We ran HSE06 on iron replacing silicon in 3C-carborundum (#216) (overall spin moment 3 μB when the defect charge is +1, 4 μB when it is 0) (remark: such values missed their lab check) and found that its E(q = +1, R_eq of q = 0) − E(q = +1, R_eq of q = +1) is 0.27 eV, its Huang–Rhys factor in charge state +1, starting from the geometry of charge state 0 is 4.2, its effective harmonic phonon energy of the q = +1 potential energy curve in the +1/0 configuration coordinate diagram is 55 meV, its E(q = 0, R_eq of q = +1) − E(q = 0, R_eq of q = 0) is 0.30 eV, its Huang–Rhys factor in charge state 0, starting from the geometry of charge state +1 is 4.3 and its effective harmonic phonon energy of the q = 0 potential energy curve in the +1/0 configuration coordinate diagram is 60 meV. We ran DD-r2SCAN on an oxygen divacancy in monoclinic hafnium(IV) oxide (on O bonded to 4 Hf at 2.20 Å on average and O bonded to 4 Hf at 2.20 Å on average, magnetization 1 μB per cell at charge -1 and 0 μB per cell at charge -2) (remark: the spin is unsure; a lower electronic state was found; such values missed their lab check) and found that its E(q = -1, R_eq of q = -2) − E(q = -1, R_eq of q = -1) is 0.65 eV, its Huang–Rhys factor in charge state -1, starting from the geometry of charge state -2 is 17, its effective harmonic phonon energy of the q = -1 potential energy curve in the -1/-2 configuration coordinate diagram is 28 meV, its E(q = -2, R_eq of q = -1) − E(q = -2, R_eq of q = -2) is 0.62 eV, its Huang–Rhys factor in charge state -2, starting from the geometry of charge state -1 is 16 and its effective harmonic phonon energy of the q = -2 potential energy curve in the -1/-2 configuration coordinate diagram is 27 meV. When a pair made of the nitrogen vacancy and hafnium replacing aluminum in wurtzite aluminium nitride (overall spin moment 1 μB when the defect charge is +3, 0 μB when it is +2) is calculated with r2SCAN (remark: the pair isn't bound at some charges; one charge would lose its carrier to a band; such values missed their lab check), the E(q = +3, R_eq of q = +2) − E(q = +3, R_eq of q = +3) is 0.90 eV, the Huang–Rhys factor in charge state +3, starting from the geometry of charge state +2 is 27, the effective harmonic phonon energy of the q = +3 potential energy curve in the +3/+2 configuration coordinate diagram is 28 meV, the E(q = +2, R_eq of q = +3) − E(q = +2, R_eq of q = +2) is 1.04 eV, the Huang–Rhys factor in charge state +2, starting from the geometry of charge state +3 is 27 and the effective harmonic phonon energy of the q = +2 potential energy curve in the +3/+2 configuration coordinate diagram is 33 meV. We ran HSE06 on an interstitial tantalum atom in alpha-aluminum(III) oxide (#167) (spin state with total moment 1 μB for defect charge 0 and 2 μB for defect charge -1, metastable form of the defect at charge 0) (remark: one charge is never the lowest (negative U); the spin is unsure; such values missed their lab check) and found that its E(q = 0, R_eq of q = -1) − E(q = 0, R_eq of q = 0) is 2.21 eV. When the magnesium–vacancy pair in carbon (#227) (overall spin moment 1 μB when the defect charge is +1, 0 μB when it is 0) is calculated with HSE06 (remark: the spin is unsure; may be a broken-symmetry spin state; such values missed their lab check), the E(q = +1, R_eq of q = 0) − E(q = +1, R_eq of q = +1) is 0.12 eV, the Huang–Rhys factor in charge state +1, starting from the geometry of charge state 0 is 1.4, the effective harmonic phonon energy of the q = +1 potential energy curve in the +1/0 configuration coordinate diagram is 88 meV, the E(q = 0, R_eq of q = +1) − E(q = 0, R_eq of q = 0) is 0.13 eV, the Huang–Rhys factor in charge state 0, starting from the geometry of charge state +1 is 1.4 and the effective harmonic phonon energy of the q = 0 potential energy curve in the +1/0 configuration coordinate diagram is 91 meV. We ran HISS on a pair made of an interstitial fluorine atom and platinum at a substitutional site in diamond cubic elemental silicon (#227) (spin state with total moment 1 μB for defect charge 0 and 0 μB for defect charge -1, metastable form of the defect at charge -1) (remark: such values missed their lab check) and found that its E(q = 0, R_eq of q = -1) − E(q = 0, R_eq of q = 0) is 0.16 eV, its Huang–Rhys factor in charge state 0, starting from the geometry of charge state -1 is 8.5, its effective harmonic phonon energy of the q = 0 potential energy curve in the 0/-1 configuration coordinate diagram is 18 meV, its E(q = -1, R_eq of q = 0) − E(q = -1, R_eq of q = -1) is 0.14 eV, its Huang–Rhys factor in charge state -1, starting from the geometry of charge state 0 is 8.0 and its effective harmonic phonon energy of the q = -1 potential energy curve in the 0/-1 configuration coordinate diagram is 17 meV. We ran DD-r2SCAN on a pair made of the gallium vacancy and a zinc antisite on the gallium site in indium gallium zinc oxide (#10) (cation-ordered structure, total magnetic moment 2 μB for q = 0 and 1 μB for q = -1) (remark: such values missed their lab check) and found that its E(q = 0, R_eq of q = -1) − E(q = 0, R_eq of q = 0) is 1.54 eV and its E(q = -1, R_eq of q = 0) − E(q = -1, R_eq of q = -1) is 1.83 eV. We ran DD-r2SCAN on Zr on Si's site next to interstitial H in α-quartz SiO2 (P3221) (net spin 1 μB at charge 0 and 0 μB at charge -1, in a metastable form at charge -1) (remark: one charge is never the lowest (negative U); such values missed their lab check) and found that its E(q = 0, R_eq of q = -1) − E(q = 0, R_eq of q = 0) is 3.33 eV and its E(q = -1, R_eq of q = 0) − E(q = -1, R_eq of q = -1) is 3.03 eV. When carbon replacing oxygen in m-zirconium(IV) oxide (O site, CN = 4 (Zr), d_avg = 2.21 Å, M = 0 μB (q = 0), 1 μB (q = -1), metastable at q = 0) is calculated with r2SCAN (remark: one charge is never the lowest (negative U); a lower electronic state was found; from an extrapolated curve; such values missed their lab check), the E(q = -1, R_eq of q = 0) − E(q = -1, R_eq of q = -1) is 3.78 eV.